Calculated properties

aqueous-phase [Sb(OH)6]−, S = 0 state in an octahedral environment
functional: B3LYP-D4/C-PCM with no outer waters
shortest bond length from Sb to hydroxide: 2.013 Å
longest bond length from Sb to hydroxide: 2.027 Å